Calculated properties

rhombohedral ZnTi(SO$_{4}$)$_{3}$ (R3c)
functional: r2SCAN
C$_{11}$: 96.6 GPa
C$_{12}$: 29.6 GPa
C$_{13}$: 76.9 GPa
C$_{33}$: 145 GPa
C$_{44}$: 54.8 GPa
C$_{14}$: -13.0 GPa

triclinic Cu$_{2}$InAlSe$_{2}$S$_{2}$ (P1)
functional: r2SCAN
C$_{45}$: 0.0 GPa
C$_{46}$: -0.6 GPa
C$_{56}$: 0.8 GPa